Computed values

According to DFT (r2SCAN), Ba2BiPbN6 [C2/m, no. 12] (in the unit cell of Ba2BiPbO6) (remark: doubtful) has a density of states within about 0.2 eV of the Fermi level of 1.082 states/eV per atom. At the PET-OMat-S (machine-learned potential) level, In3GaAl2N6 [Cm, no. 8] (-1% strain applied along the [100] axis) shows a volume of 13.4 Å³/atom.